formula & symmetry & case & functional & remark & result \\
\hline
SrNiSnGe2 & I4mm & neutral Sn-on-Ge antisite, 25-atom cell, from the pure elements & PET-MAD-S 1.6 (machine-learned potential) & - & formation enthalpy 0.1 eV \\
orthorhombic TlGaS2 (thallium thiogallate) & I222, #23 & - & LDA & - & E_f -0.4 eV per atom \\
Pt5In & - & (010) film, about 8 Å thick ({110} on the underlying cubic axes) & PBEsol & - & theoretical electronic band gap 0.0 eV \\
blue gold (AuIn2) & - & Au-site vanadium, 1-in-8 replacement & PET-OMat-S (machine-learned potential) & - & ΔE_sub 1.8 eV \\
orthorhombic MgCdSTe & Pmm2, #25 & Te-site Sb (Sb_Te), 1-in-8 replacement & LDA & doubtful & net spin magnetic moment per cell 0.002 μ_B; largest single-site spin moment (m_max) 0.000 μ_B \\
NbIr2Cu & - & (100) film, about 8 Å thick ({110} on the underlying tetragonal axes), with Ag for the outermost Cu & HSEsol+SOC & - & electronic density of states near the Fermi level (within about 0.2 eV) 0.502 states/eV per atom \\
orthorhombic Ni8CuAg5 & Amm2, #38 & - & r2SCAN & - & average distance d_avg from Ag to the 12 nearest atoms 2.733 angstrom \\
tetragonal Nb7V & I4/mmm, #139 & neutral vanadium vacancy (Vac_V), 32-site supercell & r2SCAN & - & electronic density of states near the Fermi level (within about 0.4 eV) 1.360 states/eV per atom \\
monoclinic Ga5AlAs3Sb3 & Pm, #6 & - & PBEsol & - & theoretical gap between the highest occupied and lowest unoccupied levels 0.000 eV \\
Rh3In & I4/mmm & - & rev-vdW-DF2 & doubtful: it includes the strain energy of another functional's geometry & E_f -0.1 eV per atom \\
cubic TiNiZnIn & F-43m, #216 & - & r2SCAN & - & electronic density of states near the Fermi level (within about 0.2 eV) 0.497 states/eV per atom; average vF 4.110 10⁵ m/s \\
In3Ga4P5As2 & Cm & neutral F interstitial, 42-atom cell, from the pure elements & PBEsol & doubtful: it relaxed to a cell whose proportions differ from the given one's by over 8% & formation enthalpy -1.5 eV \\
tetragonal CaWO4 (calcium wolframate) & I41/amd, #141 & O-site N (N_O), 1-in-24 replacement & r2SCAN+rVV10 & doubtful: differences from other cells or methods may come from unequal k-meshes, smearings or other settings & largest single-site spin moment (m_max) 0.619 μ_B \\
(11-20)-oriented trigonal SrMg2As2 surface & P-3m1, #164 & 4.4-Å-thick slab & r2SCAN & - & theoretical minimum direct energy gap 1.783 eV \\
rhombohedral SnSiO3 & R-3, #148 & neutral Sn interstitial (Sn_i), 30-site supercell & DD-RSH-CAM & doubtful & theoretical maximum gap around the Fermi energy 1.695 eV \\
Ti3Ru & Immm & (010) surface, 6.7 Å film & PBEsol & - & surface energy γ 2.3 J m-2 \\